Simulation summary

According to r²SCAN+rVV10, Zn₂HgSe₃ (101) (space group Cc) (outermost layer Se, subsurface HgZn₂Se, from the bulk band edges) has an E_vac − E_VBM of 5.70 eV.
At the r2SCAN level, BiGaPt₂Zr₂ (001) (space group I4̄2d) (outermost layer 2 Pt, subsurface Zr₂GaBi, from the bulk band edges) shows an E_vac − E_VBM of 4.91 eV.
According to r2SCAN, Gd2S3-type yttrium oxide (101) (outermost layer Y, subsurface O, from the bulk band edges) has an E_vac − E_VBM of 4.71 eV.
According to HSE06, ordered Mg₀.₅Zn₀.₅Te₀.₅Se₀.₅ (112̄0) (space group R3m) (outermost layer MgZnTeSe, subsurface MgZnTeSe, from the bulk band edges) has an E_vac − E_VBM of 5.84 eV.
According to r2SCAN, ordered BeSnAs₁.₅P₀.₅ (001) (space group C2) (outermost layer a half layer of P, subsurface Be, from the bulk band edges) has an E_vac − E_VBM of 4.89 eV.
According to HSE06, 1:2 ordered perovskite barium cobalt niobate (011̄2) (outermost layer a half layer of O, subsurface BaNbO, from the bulk band edges) has an E_vac − E_VBM of 5.59 eV.
According to HSE06, the (010) surface of BiCuO2 (space group P21/m) (ending in BiCuO2 over BiCuO2, from the bulk band edges) has an E_vac − E_VBM of 5.23 eV.
According to HSE06, InBi₃S₆ (110) (space group Cmc2₁) (outermost layer S, subsurface Bi, from the bulk band edges) has an E_vac − E_VBM of 6.40 eV.
At the r²SCAN+rVV10 level, Bi₂OS₂ (101) (space group P4/nmm) (outermost layer BiS, subsurface O, from the bulk band edges) shows an E_vac − E_VBM of 5.18 eV.
At the r2SCAN level, CuSrSeF (101) (space group P4/nmm) (outermost layer Se, subsurface CuF, from the bulk band edges) shows an E_vac − E_VBM of 4.29 eV.
At the HSE06 level, VAgP₂S₆ (100) (space group P2/c) (outermost layer S, subsurface 2 S, from the bulk band edges) shows an E_vac − E_VBM of 6.56 eV.
At the r2SCAN level, monoclinic terbium oxyhydroxide (100) (outermost layer H, subsurface 2 O, from the bulk band edges) (remark: 4f levels left out) shows an E_vac − E_VBM of 5.31 eV.
At the HSE06 level, Ta₂La₃N₅S₂ (001) (space group I4/mmm) (outermost layer S, subsurface La, from the bulk band edges) shows an E_vac − E_VBM of 5.65 eV.
At the HSE06 level, UNa₂Te₂O₁₀ (100) (space group C2/m) (outermost layer Na, subsurface O, from the bulk band edges) shows an E_vac − E_VBM of 6.39 eV.
According to r2SCAN, the (21-34) surface of Tm6ReO12 (space group R-3) (ending in O (out of Tm6ReO12) over Tm6ReO11 (out of Tm6ReO12) and Tm6ReO12, from the bulk band edges) (remark: 4f levels left out) has an E_vac − E_VBM of 4.22 eV.
At the HSE06 level, Cr₃ScMg₂S₈ (011̄2) (space group R3̄m) (outermost layer a half layer of Mg, subsurface 2 S, from the bulk band edges) shows an E_vac − E_VBM of 6.21 eV.
According to r2SCAN, ordered Ge₀.₅Si₀.₅O₂ (011̄2) (space group P3₁21) (outermost layer O, subsurface O, from the bulk band edges) has an E_vac − E_VBM of 8.47 eV.
At the HSE06 level, RuFeO₄ (111̄) (space group P2₁/c) (outermost layer 0.75 O (out of O), subsurface FeRuO₂, from the bulk band edges) shows an E_vac − E_VBM of 7.45 eV.
According to HSE06, tetragonal lanthanum vanadate (110) (space group I4₁/amd) (outermost layer 2 O, subsurface LaV, from the bulk band edges) has an E_vac − E_VBM of 8.41 eV.
At the HSE06 level, silver tetrafluoroaurate (100) (space group I4/mcm) (outermost layer 2 F, subsurface AgAu, from the bulk band edges) shows an E_vac − E_VBM of 8.20 eV.
At the r2SCAN level, TaLaBa₂O₆ (010) (space group P2₁/c) (outermost layer O, subsurface O and Ba₂LaTaO₂, from the bulk band edges) shows an E_vac − E_VBM of 5.73 eV.
According to r2SCAN, InLaTeO₆ (0001) (space group P312) (outermost layer a half layer of La, subsurface 3 O, from the bulk band edges) has an E_vac − E_VBM of 5.37 eV.
At the r²SCAN+rVV10 level, GaCdSbSe (011̄8) (space group R3m) (outermost layer CdGaSb, subsurface Se, from the bulk band edges) shows an E_vac − E_VBM of 4.95 eV.
At the r²SCAN+rVV10 level, C₁₀H₁₈Cu₂N₄O₁₀ (011̄) (space group P1̄) (outermost layer H (out of H₂O₂), subsurface O (out of NHO), H, a half layer of H, H, N, NH (out of NHO), Cu, HO₂ (out of H₂O₂) and H, from the bulk band edges) shows an E_vac − E_VBM of 5.09 eV.
At the r2SCAN level, InAg₂LaF₈ (101̄) (space group P2/m) (outermost layer 2 F, subsurface 2 F and LaAg₂In, from the bulk band edges) shows an E_vac − E_VBM of 7.12 eV.
At the HSE06 level, NiLaSb (100) (space group F4̄3m) (outermost layer Ni, subsurface LaSb, from the bulk band edges) shows an E_vac − E_VBM of 3.94 eV.
According to HSE06, In₂BaSe₄ (011) (space group Fddd) (outermost layer Se, subsurface 3 Se, from the bulk band edges) has an E_vac − E_VBM of 6.41 eV.
At the HSE06 level, NbP₂S₈ (101) (space group P4̄n2) (outermost layer 2 S, subsurface S, S, S, P (out of PS) and S, from the bulk band edges) shows an E_vac − E_VBM of 6.63 eV.
According to r2SCAN, BaAsF₁₀B (001) (space group Pnma) (outermost layer a half layer of F, subsurface 2 F, As, a half layer of F and 2 F, from the bulk band edges) has an E_vac − E_VBM of 10.05 eV.
At the r2SCAN level, the (01-12) surface of Zr2Ru3Sb2 (space group R3m) (ending in half a plane of Ru over 2 Zr, from the bulk band edges) shows an E_vac − E_VBM of 3.39 eV.
According to HSE06, pyrochlore dysprosium stannate (110) (outermost layer a half layer of O, subsurface a half layer of DySn, a half layer of O and DySnO₃, from the bulk band edges) (remark: 4f levels left out) has an E_vac − E_VBM of 7.11 eV.
At the HSE06 level, the (30-1) surface of CdZnSe2 (space group Cm) (ending in Se over Cd2Zn2Se3, from the bulk band edges) shows an E_vac − E_VBM of 6.19 eV.